compound; symmetry; case; method; remark; magnetization M [μ_B/atom]
tetragonal FeCl₂; No. 136; (100) face, 11.9 Å thick film; DFT (LDA); not the ground state; 1.33
CdCl2-type CoCl₂; -; isolated sheet, N = 4 layers; rVV10; -; 1.00
tetragonal TiNbO₄; No. 119; -; DFT-PBEsol; -; 0.09
trigonal CoNi₂; No. 164; (0001) face, 6.0 Å thick film; DFT-r2SCAN; -; 1.09
monoclinic MnPSe₃; No. 12; isolated sheet, N = 2 layers; rev-vdW-DF2; -; 0.91
orthorhombic ZrCoH₃; No. 63; (100) face, 3.5 Å thick film; DFT-PBE; -; 0.25
ScTiAl2O6; R3; -; LAK; -; 0.10
CdI2-type MnI₂; -; isolated sheet, N = 2 layers; rev-vdW-DF2; not the ground state; 1.67
NiZn; -; film, in (110) orientation,, ~8 Å thick, outermost Zn replaced by Fe; DFT-PBEsol; -; 0.97
RhCo; P63/mmc; (10-10) surface, 6.8 Å film; WC; -; 1.20
tetragonal Heusler FeRh₂Sb; -; (100) face, 6.1 Å thick film; DFT-PBE; -; 0.88
rhombohedral ScFeCl₆; No. 146; isolated sheet, 1L nanosheet; DFT (LDA); -; 0.62